Computed values

Ta3Cr8Al (P3m1)
functional: DFT-r2SCAN
intensity reflection coefficient at 450 nm: 62 %
intensity reflection coefficient at 550 nm: 61 %
intensity reflection coefficient at 633 nm: 60 %
intensity reflection coefficient at 650 nm: 60 %

C17H19NO2 (P-1)
functional: r2SCAN+rVV10
volume: 8.9 A^3/atom

SrFeNiAs2 (I-4m2)
functional: DFT-r2SCAN
Drude plasma energy ħΩ_p: 2.30 eV
√⟨v_F²⟩: 2.88 ×10⁵ m/s
ρ0 × λ: 27.8 ×10⁻¹⁶ Ω m²
ħω_p,min: 1.45 eV
Drude plasma energy (maximum over directions): 2.62 eV
best-axis ρλ: 21.5 ×10⁻¹⁶ Ω m²

Cs3AsO3 (P213)
functional: DFT-r2SCAN
r2SCAN band gap without spin-orbit coupling: 3.69 eV

CuTa4Te4Se4 (F-43m)
functional: DFT-r2SCAN
main component Vzz of the EFG tensor at Cu: 0.00 ×10²¹ V/m²
main component Vzz of the EFG tensor at Ta: 1.26 ×10²¹ V/m²
ηQ(Ta): 0.00
size of the Ta NMR quadrupolar coupling CQ: 96.5 MHz
highest zero-field quadrupole resonance frequency of the Ta nuclei: 20.7 MHz
main component Vzz of the EFG tensor at Te: 8.36 ×10²¹ V/m²

Na2LaAcS4 (P2/m)
functional: r2SCAN+rVV10
energy offset between the first and second valence bands: 0.01 eV

Nb2Zn3Al (R-3m)
functional: DFT-r2SCAN
heat of formation: -0.32 eV per atom

KTiF4 (Pnma)
functional: r2SCAN+U
E_hull: 0.0 meV/atom
theoretical density: 2.91 g/cm^3

Fe2Ni5Ga (Fmmm)
functional: DFT-r2SCAN
single-crystal elastic constant C11: 340 GPa
single-crystal elastic constant C12: 166 GPa
single-crystal elastic constant C13: 80.9 GPa
single-crystal elastic constant C22: 269 GPa
single-crystal elastic constant C23: 172 GPa
single-crystal elastic constant C33: 325 GPa

Ba3La2Cr2Ti3O15 (Cmmm)
functional: r2SCAN+U
electron band mass: 2.00 m0

Na3BiSc2Te6 (C2/m)
functional: r2SCAN+rVV10
computed spin-orbit-corrected direct band-gap energy: 1.35 eV

Ca2Pd6SiP (Pmmn)
functional: DFT-r2SCAN
density of states at the Fermi energy: 0.36 per eV per atom